Simulation summary

The reaction [C4H4N]* + Hf(NMe2)4 → NMe2* + [C4H4N]Hf(NMe2)3 (Hf(NMe2)4 = tetrakis(dimethylamido)hafnium) at a full inhibitor layer of pyrrole (bound by pyrrole + OH* → C4H4N* + H2O; 3.3 per nm²), less one molecule per cell, on a-HfO₂ with an OH site density of 6.7 sites/nm² (1.19 nm² cell, gas at 10 Pa) was studied in transition-state theory on r2SCAN+rVV10 (remark: not checked against measurements; from a constrained structure, not a true saddle; one patch of a glass that a learned potential made; the products lie above the transition state; with estimated vibrations), where its log10 of the frequency factor for reaction of the adsorbed molecule in s⁻¹ at 250 °C equals 8.9 and its log10 k_fwd (k_fwd in s⁻¹, adsorbed reactant) at 250 °C equals 2.2.